First-principles data

formula	symmetry	system	method	remark	result
ordered ZrI₂.₅Cl₀.₅	Amm2, #38	Te_I defect (site 2 of 3), dopant: Te, 5%	CAM-B3LYP	doubtful	net μ_spin per cell 1 μB
ilmenite-type MgSiO₃	-	Ir_Si defect, 1 out of 14	r2SCAN-L	doubtful: it includes the strain energy of another functional's geometry	substitutional energy 7.09 eV